Simulation summary

RbLiHgF6 in P312; HSE; heat of formation: -1.7 eV per atom
WRu2Pt in P4/mmm; GGA-PBEsol; heat of formation: -0.2 eV per atom
Co2B in I4/mcm; MS-B86bl; heat of formation: -0.2 eV per atom
ScRhPtZn in F-43m; PET-OMat-S (machine-learned potential); heat of formation: -0.9 eV per atom
LuNiSiN in P4/nmm; DFT-LDA; heat of formation: -1.3 eV per atom
TiNbO4 in Cmmm; r²SCAN; heat of formation: -3.0 eV per atom
HgPbSSe in P63mc; r²SCAN; heat of formation: -0.3 eV per atom
Y6Zn4InGa in C2/m; GGA-PBEsol; heat of formation: -0.4 eV per atom